First-principles data

compound	symmetry	functional	magnetic moment [μ_B/atom]
Nb9O21(AsO4)	I-4	r2SCAN+rVV10	0.00
YPd5Al2 intermetallic	I4/mmm	r2SCAN	0.00
Sc2Hf3N4 (scandium hafnium nitride)	Immm	r2SCAN	0.00
Ba2Bi	I4/mmm	r2SCAN	0.00
ScC (scandium carbide)	Pnma	r2SCAN	0.00
Y2Si3 (yttrium silicide)	P-1	PBEsol	0.00
CsNa5Hg3 intermetallic	Cmcm	r2SCAN	0.00
CaGdO2	R-3m	r2SCAN	0.00